First-principles data

- Ti substituting for Hf at the (110) twin boundary in monoclinic HfO2, charge 0, one solute atom per 1.15 nm²: HSE06 (remark: not checked against measurements; the cut leaves faces that lie above the crystal's plain ones) Δ(2γ_int) per solute atom in the Rice-Wang model, solute at its most stable site on either fracture surface (negative = embrittling) -0.48 eV